Calculated properties

Task: estimate the LC-ωPBE-D3(BJ)/SMD//B3LYP-D4 with no outer waters result for the aqueous equilibrium [MoO3(OH)]⁻ + C6H5NO2 ⇌ [MoO3(C6H4NO2)(H2O)]⁻ (ligand, in any protonation state: picolinate) (remark: not checked against measurements, and ωB97M-V/SMD's mean absolute error on binding constants is 8.1 log units).
Answer: log10 of the equilibrium constant at 25 °C 0.7

Task: estimate the LC-ωPBE-D3(BJ)/SMD//B3LYP-D4 with no outer waters result for the aqueous-phase ligand substitution step [TiOF$_3$(OH)]²⁻ + HF ⇄ [TiOF$_4$]²⁻ + H$_2$O (remark: not checked against measurements, and ωB97M-V/SMD's mean absolute error on binding constants is 8.1 log units).
Answer: log10 of the equilibrium constant at 25 °C 11.7

Task: estimate the DLPNO-CCSD(T)/CBS//B3LYP-D4 plus ωB97M-V/SMD solvation with no outer waters result for the aqueous equilibrium [HfF2(OH)2(H2O)2] + HF ⇌ [HfF3(OH)(H2O)2] + H2O (remark: not checked against measurements, and ωB97M-V/SMD's mean absolute error on binding constants is 8.1 log units).
Answer: log10 of the equilibrium constant at 25 °C 10.2

Task: estimate the r²SCAN-D4/SMD//B3LYP-D4 with 12 explicit outer waters result for the aqueous equilibrium [NbO(OH)3(H2O)2] + C2H5NO2 ⇌ [NbO(C2H4NO2)(OH)2(H2O)] + 2 H2O (ligand, in any protonation state: glycinate) (remark: not checked against measurements, and ωB97M-V/SMD's mean absolute error on binding constants is 1.8 log units).
Answer: log10 of the equilibrium constant at 25 °C -0.4